Simulation summary

Task: estimate the r2SCAN meta-GGA result for C3 N2 Ti8 (R-3m, rhombohedral).
Answer: total magnetic moment per atom 0.00 μB/atom

Q: What does r2SCAN meta-GGA give for a neutral Se vacancy in PbCuPdSe3 (P212121) (Se-rich)?
A: The ΔE_f is 1.09 eV.

Q: What does r2SCAN meta-GGA give for Hf3 Sn1 (100) (I4/mmm, tetragonal)?
A: The electron work function is 4.01 eV.

Q: What does r²SCAN+U give for Sr16Cu7NiO28 (P1)?
A: The crystal density is 5.42 g/cm^3.

Q: What does r²SCAN+U give for the (40-1) surface of VO2(B) (C2/m)?
A: The surface energy is 0.85 J m-2.

Q: What does r2SCAN meta-GGA give for ScHf4N4 (I4/m)?
A: The γ (most stable face and termination, N-rich limit) is 1.67 J m-2 and the work function Φ for the most stable facet and termination at the N-rich limit is 2.78 eV.

Q: What does r2SCAN meta-GGA give for Hg1 Li2 Mg1 (F-43m, cubic)?
A: The enthalpy of formation is -0.29 eV per atom.

Task: estimate the r2SCAN meta-GGA result for K2 Mn1 Se2 (Ibam, orthorhombic).
Answer: computed energy gap 2.61 eV

Q: What does r2SCAN meta-GGA give for B2 Na2 O10 Sc2 Te1 (P2_1/c, monoclinic)?
A: The crystal density is 4.00 g/cm^3, the formation energy with respect to competing phases is -7 meV per atom and the atomization energy per atom is 5.72 eV per atom.

Q: What does r2SCAN meta-GGA give for As2 Nd1 Pd2 (I4/mmm, tetragonal)?
A: The enthalpy of formation is -0.94 eV per atom.

Task: estimate the r²SCAN+rVV10 result for Cu1 S2 Sc1 (10-12) (P3m1, trigonal).
Answer: electron affinity (semilocal DFT) 4.00 eV and ionization potential (semilocal DFT) 5.06 eV

Task: estimate the HSE06 hybrid DFT result for NdGaO3 (neodymium gallate) (Pnma, orthorhombic) (remark: 4f levels left out).
Answer: computed energy gap 5.60 eV
Experimentally, it has a band gap of 3.8 eV (single crystal).